Computed values

ωB97X-D3(BJ) predicts that the transition state of the gas-phase protolysis Nb((CH3)3CN)(N(CH3)2)3 + H2O2 → Nb((CH3)3CN)(N(CH3)2)2(OOH) + HN(CH3)2 (singlet path) has a breaking Nb–N bond length of 2.17 angstrom, a Mayer bond index of the breaking Nb···N bond of 0.61, a breaking H–O bond length of 1.26 angstrom, a Mayer bond index of the breaking H···O bond of 0.50, a distance between the Nb and O atoms of the bond being made of 2.42 angstrom and a Mayer bond order of the forming Nb-O bond of 0.36. ωB97X-D3(BJ) gives the gas-phase product complex Nb(N(CH₃)₂)4(SiH₃)·SiH₃N(CH₃)₂ from the silylation Nb(N(CH₃)₂)5 + Si₂H₆ (singlet) a niobium–nitrogen distance for the bond that the reaction cleaves of 4.38 angstrom, a Nb-N Mayer bond order (bond broken by the reaction) of 0.00, a scissile Si–Si bond distance of 3.82 angstrom, a Mayer bond order of the Si-Si bond cleaved in the reaction of 0.00, a Nb–Si distance (bond formed in the reaction) of 2.61 angstrom and a Mayer bond order of the new Nb–Si bond made by the reaction of 0.96.